Crystal  Space group  Method  Result
Cs2Hg3I8·H2O  Cm  r2SCAN+rVV10  gap slope with pressure -74.0 meV/GPa; computed gap slope with log volume 0.92 eV; computed least direct gap slope with log volume 0.92 eV; hydrostatic bulk modulus 12.4 GPa
Hf6NiP2  P-62m  r²SCAN  unscreened plasma energy of free electrons 3.46 eV; least unscreened plasma energy over polarisations 2.05 eV; lowest plasmon 19.07 eV; plasmonic quality −ε1/ε2 at 633 nm 0.03; sunlight absorbed by an opaque piece 45 %; daylight through a 10 nm film 24 %